## hexagonal Zr₄GeC₂As (No. 187)
DFT (PBEsol) results
enthalpy of formation: -0.99 eV per atom

## cubic MnCu₄In (No. 216)
DFT (PBEsol) results
enthalpy of formation: 0.06 eV per atom

## cubic TiIn₆ (No. 225), using the ZrIn₆ cell parameters
WC results
remark: doubtful
net spin moment: 0.00 μB per atom

## tetragonal LiCa₂PSe (No. 123)
LAK results
conduction-band effective mass: 0.27 m₀

## orthorhombic zinc germanium nitride
SG4 results
theoretical E_g: 1.83 eV
measured: band gap = 3.4 eV (direct)

## CdCuSb (F-43m)
DFT (PBEsol) results
electronic DOS in a window of about ±0.2 eV centered on the Fermi energy: 0.306 states/eV per atom
average electron speed at the Fermi level: 8.727 10⁵ m/s
free-carrier plasma energy averaged over all directions: 5.461 eV
(ρλ)_avg over directions: 15.05 10⁻¹⁶ Ω m²

## B19 AuCd
DFT (r2SCAN) results
enthalpy of formation: -0.21 eV per atom
measured: AuCd (phase not stated): formation enthalpy = -9.28 kcal/mol (298.15 K)

## orthorhombic Mg₂PN₃ (No. 36), under uniaxial strain of -1% in the [001] direction
SCAN+rVV10 results
ΔE vs. the undeformed cell: 0.611 meV per atom
axial stress under uniaxial loading (tensile positive): -1.599 GPa

## monoclinic Al₃InSi₂S₂ (No. 5)
QSGW results
theoretical E_g: 2.04 eV

## GaAlBAs3 (P3m1)
SOGGA11 results
Debye temperature derived from elastic moduli: 375.4 K

## Ti₂CGe MAX phase (No. 194)
DFT (r2SCAN) results
ab-plane electron-phonon resistivity at room temperature: 17.04 μΩ cm
c-axis ρ_e-ph at room temperature: 22.67 μΩ cm
dimensionless electron–phonon coupling λ_el-ph: 0.362
electron MFP at room temperature: 7.397 nm
measured: resistivity = 30 μΩ cm (211 MAX phase, 300 K)

## orthorhombic Rb₂PdF₃Br (No. 38)
DFT (r2SCAN) results
remark: doubtful
hole effective mass (harmonic mean over directions): 2.392 m₀